Calculated properties

compound & space group & method & result \\
\hline
Ag1 Ca3 Te8 Y3 & #166 & r2SCAN+rVV10 shifted to the HSE06 gap & long-wavelength limit of the optical refractive index n$_∞$ 2.80; ε$_{inf}$ 7.85; index of refraction at 589 nm 3.18; long-wavelength birefringence 0.105; birefringence at a wavelength of 589 nm 0.147; photon energy at which the direct absorption coefficient reaches 1 μm⁻¹ 1.41 eV \\
Ba1 Pa2 Rb2 S7 & #139 & HSE & calculated band gap 2.09 eV \\
Cl6 Cs1 H1 Os1 & #2 & r2SCAN+rVV10 & calculated lowest direct bandgap 0.59 eV; calculated SOC-corrected band gap 0.50 eV \\
Cu1 La1 N1 O1 & #129 & r²SCAN & formation energy per atom -1.42 eV atom⁻¹ \\